First-principles data

O_C defect near the polar-face SiO2/4H-SiC interface, distance 3.6 Å into the 4H-SiC layer from interface 2, 4H-SiC C-face (000-1) / SiO2, site with 4 bonds to Si by DFT-HSE06 (remark: one site in one model; a metastable level; this method missed its lab check; includes rebonding) => vertical charge transition level (charge +1 to 0) above the valence-band maximum of 4H-SiC 2.84 eV, E(q = 0, geometry of q = +1) − E(q = 0, relaxed geometry) 1.48 eV, vertical charge transition level (charge 0 to +1) above the valence-band maximum of 4H-SiC 0.72 eV, E(q = +1, geometry of q = 0) − E(q = +1, relaxed geometry) 0.63 eV, mass-weighted displacement ΔQ between charge states +1 and 0 6.9 amu^½ Å
V_C near the interface of Al2O3 on the 4H polytype of SiC, (0001) face, within the 4H-SiC layer, 4.0 Å from its Si-polar (0001) face adjoining Al2O3 at interface 1, site bonded to 4 Si by DFT-HSE06 (remark: one site in one model; this method missed its lab check; includes rebonding) => vertical charge transition level (charge -1 to -2) above the valence-band maximum of 4H-SiC 3.57 eV, E(q = -2, geometry of q = -1) − E(q = -2, relaxed geometry) 0.76 eV, vertical charge transition level (charge -2 to -1) above the valence-band maximum of 4H-SiC 2.11 eV, E(q = -1, geometry of q = -2) − E(q = -1, relaxed geometry) 0.70 eV, mass-weighted displacement ΔQ between charge states -1 and -2 6.2 amu^½ Å